{"compound": "LuAsO₃", "space_group": "R3m", "method": "GGA-PBEsol", "Hill-averaged shear modulus GH [GPa]": 24.57, "isotropic Young's modulus in the Voigt–Reuss–Hill (VRH) scheme [GPa]": 66.85, "polycrystalline Poisson's ratio ν (Hill average)": 0.361, "longitudinal wave speed cL in a polycrystal [km s⁻¹]": 4.311, "polycrystalline transverse sound velocity [km s⁻¹]": 2.013, "Debye temperature ΘD from the average sound velocity [K]": 266.0}
{"compound": "Sc5Co4Ga", "space_group": "P4/mmm", "system": "+2.4% uniaxial strain along [100], other dimensions held", "method": "GGA-PBEsol", "electronic DOS in a window of about ±0.2 eV centered on the Fermi energy [states/eV per atom]": 0.523, "spin polarization around the Fermi energy [%]": 12.35, "maximum spin magnetic moment on a single atom [μB]": 0.425, "strain energy per atom [meV/atom]": 4.644, "uniaxial normal stress (compression negative) [GPa]": 4.324}
{"compound": "Ti2NbMn3", "space_group": "P4/mmm", "system": "-0.75% uniaxial strain along [001]", "method": "MS-B86bl", "remark": "doubtful: the k-mesh, or the interpolation on it, may be too coarse", "electronic DOS in a window of about ±0.2 eV centered on the Fermi energy [states/eV per atom]": 0.965}
{"compound": "Ni₄BGe", "space_group": "P4/mmm", "method": "PET-OMat-S (machine-learned potential)", "cell volume per atom [Å3/atom]": 11}
{"compound": "Mn₂FePtNi₂ intermetallic", "space_group": "P4mm", "method": "GGA-PBEsol", "remark": "doubtful", "n at 589 nm": 3.063}
{"compound": "Al3BNP3", "space_group": "Cm", "method": "GGA-PBEsol", "Debye temperature ΘD from the average sound velocity [K]": 628.0}
{"compound": "CoCuAl₃ intermetallic", "space_group": "I4mm", "method": "r²SCAN", "remark": "doubtful: a missing or small moment may come from starting with too little spin, or none", "E_f [eV atom⁻¹]": -0.3}
{"compound": "Ni₇PtAl₄ intermetallic", "space_group": "Pm", "method": "HISS", "calculated band gap [eV]": 0.0}
{"compound": "Pt₇Ge₃Si", "space_group": "P6̄m2", "method": "r²SCAN", "electronic DOS in a window of about ±0.4 eV centered on the Fermi energy [states/eV per atom]": 0.331}
{"compound": "PdAu2F5", "space_group": "C2/m", "system": "+2% uniaxial strain along [100]", "method": "r2SCAN+D3(BJ)", "remark": "doubtful", "electronic DOS in a window of about ±0.2 eV centered on the Fermi energy [states/eV per atom]": 0.310}
{"compound": "hafnium niobium germanide Hf₂Nb₂Ge₃", "space_group": "R3̄m", "method": "rMS-RPBEl", "remark": "doubtful: it includes the strain energy of another functional's geometry", "E_f [eV atom⁻¹]": -0.3}
{"compound": "SrEuHg₄Sn₄ intermetallic", "space_group": "P4mm", "method": "GGA-PBEsol", "E_f [eV atom⁻¹]": -0.4}
{"compound": "HfZrSnS6", "space_group": "R-3", "method": "rev-vdW-DF2", "calculated smallest valence-to-conduction band gap at the same k-point [eV]": 0.832}
{"compound": "strontium osmium zinc oxide Sr₂OsZnO₆", "space_group": "C2/m", "method": "r²SCAN", "electronic DOS in a window of about ±0.2 eV centered on the Fermi energy [states/eV per atom]": 0.399, "spin polarization around the Fermi energy [%]": 100, "maximum spin magnetic moment on a single atom [μB]": 1.416}
{"compound": "cobalt selenide Co₂Se₃", "space_group": "P2₁/m", "system": "+0.5% uniaxial strain parallel to [001]", "method": "AM05", "electronic DOS in a window of about ±0.2 eV centered on the Fermi energy [states/eV per atom]": 0.759}
{"compound": "lead cadmium tin sulfide Pb₂CdSnS₄", "space_group": "P4/mmm", "method": "WC", "remark": "doubtful: it includes the strain energy of another functional's geometry", "total-energy difference E − E(ordered P4mm) [meV/atom]": 7.958}